{"formula": "one NO molecule on free-standing monolayer h-BN with a triangular nine-atom hole (six B and three N) whose 9 rim atoms each carry one H", "case": "in its physisorption well on the way in", "xc": "r²SCAN+rVV10", "distance of its centre of mass from the sheet's mid-plane [Å]": 2.86, "lateral distance of its centre of mass from the defect's centre [Å]": 1.87, "angle between the line from the molecule's N to its O and the normal that points away from the sheet [degrees]": 34, "Bader charge of the molecule [e]": -0.03, "shortest distance from the molecule's N to the sheet's N [Å]": 2.91, "shortest distance from the molecule's N to the sheet's H [Å]": 2.58}